Calculated properties

Compound & Space group & System & Theory & Remark & Result \\
\hline
Au1 Ta1 & - & film, in (101) orientation,, approx. thickness: 12 Å, orientation: {111} (parent cubic basis), substitution: Zr for outermost Ta & HSE06 & - & average DOS within approximately ±0.2 eV of the Fermi level 0.548 states/eV per atom \\
Ba2PtCuZn6 & R-3m & (10-10) surface, 7.6 Å film & r²SCAN+SOC & - & average DOS within approximately ±0.2 eV of the Fermi level 0.525 states/eV per atom \\
CaCo2P2 & P4/nmm & - & r2SCAN & - & average DOS within approximately ±0.2 eV of the Fermi level 0.544 states/eV per atom \\
Mo5 Ta3 & I4mm, No. 107 & - & PBEsol & - & average DOS within approximately ±0.2 eV of the Fermi level 0.492 states/eV per atom; isotropic shear modulus μ (Hill approximation) 104.1 GPa; E$_{Hill}$ 274.9 GPa; C$_{11}$ 387.9 GPa; C$_{12}$ 211.7 GPa; C$_{13}$ 169.0 GPa \\
Ag4 Au1 Pd1 (010) & C2/m, No. 12 & 8.1-Å-thick slab & HSE06 & - & average DOS within approximately ±0.2 eV of the Fermi level 0.208 states/eV per atom \\
Al1 Hf1 Ir2 Sr1 (100) & I$\bar{4}$m2, No. 119 & 8.5-Å-thick slab & optB88-vdW & - & average DOS within approximately ±0.2 eV of the Fermi level 0.504 states/eV per atom \\
Ti2Rh3 & - & (001) film, about 8 Å thick, with Co for the outermost Rh & PBEsol & - & average DOS within approximately ±0.2 eV of the Fermi level 0.772 states/eV per atom; spin polarisation near the Fermi level 42.65 %; highest spin moment of any atom 0.553 μ_B \\
Sr2 Zn3 (110) & Cmce, No. 64 & 9.9-Å-thick slab & r2SCAN & - & average DOS within approximately ±0.2 eV of the Fermi level 0.620 states/eV per atom \\
Co2 Ga5 Sr1 (100) & Immm, No. 71 & 7.9-Å-thick slab & r2SCAN & - & average DOS within approximately ±0.2 eV of the Fermi level 0.713 states/eV per atom \\
Ge1 Si2 Ti2 V1 (010) & Cmmm, No. 65 & 8.6-Å-thick slab & r2SCAN & - & average DOS within approximately ±0.2 eV of the Fermi level 0.636 states/eV per atom \\
Y3Ni2CuAl3 & - & (10-10) film, about 12 Å thick (on the ordered crystal's own axes), with La for the outermost Y & HSE12 & - & average DOS within approximately ±0.2 eV of the Fermi level 0.523 states/eV per atom \\
Mo4 Nb1 Ta2 Ti1 (11$\bar{2}$0) & R$\bar{3}$m, No. 166 & 11.3-Å-thick slab & HSE06 & - & average DOS within approximately ±0.2 eV of the Fermi level 0.673 states/eV per atom \\
Ge1 Pd2 Sc2 (110) & C2/c, No. 15 & 9.5-Å-thick slab & AM05 & - & average DOS within approximately ±0.2 eV of the Fermi level 0.670 states/eV per atom \\
Au1 Bi4 Pd2 (10$\bar{1}$1) & R$\bar{3}$m, No. 166 & 11.8-Å-thick slab & HISS & doubtful & average DOS within approximately ±0.2 eV of the Fermi level 0.227 states/eV per atom \\
Pt1 Rh1 (110) & I4$_1$/amd, No. 141 & 8.2-Å-thick slab & r2SCAN & - & average DOS within approximately ±0.2 eV of the Fermi level 1.866 states/eV per atom \\
Ag1 Ga1 In2 Sc4 (10$\bar{1}$0) & R$\bar{3}$m, No. 166 & 4.2-Å-thick slab & optPBE-vdW & - & average DOS within approximately ±0.2 eV of the Fermi level 1.146 states/eV per atom \\
Ta4CoSi & I422 & (100) surface, 6.1 Å film & PBEsol & - & average DOS within approximately ±0.2 eV of the Fermi level 1.176 states/eV per atom \\
Al1 La6 Te2 (10$\bar{1}$0) & P$\bar{6}$2m, No. 189 & 7.5-Å-thick slab & r²SCAN+D3(BJ)-ATM & - & average DOS within approximately ±0.2 eV of the Fermi level 1.359 states/eV per atom \\
Sc2HfGe2 & P4/mbm & (100) surface, 7.1 Å film & HSE06 & - & average DOS within approximately ±0.2 eV of the Fermi level 0.880 states/eV per atom \\
Pt4NiAu & P4/mmm & - & mBEEF & - & average DOS within approximately ±0.2 eV of the Fermi level 0.866 states/eV per atom; highest spin moment of any atom 1.081 μ_B \\
Y3Ru2Zn & P4/mmm & (110) surface, 4.8 Å film & LDA & doubtful & average DOS within approximately ±0.2 eV of the Fermi level 1.041 states/eV per atom \\
Ba1 P1 Pd1 (11$\bar{2}$0) & P6$_3$/mmc, No. 194 & 10.4-Å-thick slab & r²SCAN+SOC & doubtful & average DOS within approximately ±0.2 eV of the Fermi level 0.719 states/eV per atom \\
Ag3InGa3 & P63/mmc & (0001) surface, 7.1 Å film & PBEsol & doubtful & average DOS within approximately ±0.2 eV of the Fermi level 0.409 states/eV per atom \\
Fe1 Ru1 Ti6 & - & film, in (100) orientation,, thickness ≈ 11 Å, indexed as {110} in the underlying tetragonal cell, Co substituted for the outermost Fe & PBEsol & - & average DOS within approximately ±0.2 eV of the Fermi level 1.151 states/eV per atom \\